Calculations on LiGe3P3 in I4/m with r²SCAN+rVV10 yield a formation enthalpy of -0.13 eV per atom.